Calculated properties

A15 triniobium aluminide(321) surface / r²SCAN / E_surf: 2.3 J/m^2
ScPdGa(210) surface (Pnma) / r²SCAN / E_surf: 1.4 J/m^2
BaSr2PbF8 (I4/mmm), (112) surface / r²SCAN / E_surf: 0.4 J/m^2
Nb2Mo3Ga3(11-20) surface (P63/mcm) / r²SCAN / E_surf: 1.7 J/m^2
Ca16Ge15O46(CO2) (P-1), (101) surface / r²SCAN / E_surf: 1.0 J/m^2
CaFe2O4-type BaDy2O4(100) surface / r²SCAN / E_surf: 1.0 J/m^2
TbFeSi2(111) surface (P21/m) / r²SCAN / E_surf: 1.4 J/m^2
Cu16Zn8SnGe7S32 (P-42m), (111) surface / r²SCAN (remark: may be polar) / E_surf: 0.6 J/m^2
CaInI3 (Cmcm), (023) surface / r2SCAN+rVV10 / E_surf: 0.2 J/m^2
Nd3FeO6 (Cmc21), (131) surface / r2SCAN+U (remark: may be polar) / E_surf: 1.2 J/m^2
Y6FeSb2(10-10) surface (P-62m) / r²SCAN / E_surf: 0.9 J/m^2
Zr2Te (P63/mmc), (10-10) surface / r²SCAN / E_surf: 1.2 J/m^2